Computed values

Compound  Case  Theory  Remark  s-orbital spin population in the atom's PAW sphere [electrons]  Atomic p spin population (PAW sphere) [electrons]  l = 2 spin population in the atom's PAW augmentation sphere [electrons]
amorphous InGaZnO4 of low density (5.53 g/cm³)  Zn atom (neighbours O at 1.91, 2.01, 2.02 and 2.12 Å; H at 1.79 Å; nearest metal In at 3.04 Å; 1.79 Å from the defect) at interstitial H (charge 0; as H on metal; nearest metals Zn at 1.8 Å, Zn at 1.8 Å, Zn at 3.4 Å, Zn at 3.4 Å and Ga at 3.5 Å)  LAK on r²SCAN geometries  a learned potential made the glass; this form is never the stable one in HSE06  -0.011  0.004  0.073